DFT results

Compound & Symmetry & Case & Method & Result \\
\hline
CrNF & Cmmm, no. 65 & - & PBEsol+U & electronic DOS in a window of about ±0.4 eV centered on the Fermi energy 0.232 states/eV per atom; spin polarisation in the vicinity of the Fermi level 99.82 %; largest atomic spin magnetic moment 2.788 Bohr magnetons \\
HfTiCN & Pm, no. 6 & 2:2 superlattice & PET-OMat-S (machine-learned potential) & bulk modulus 244 GPa \\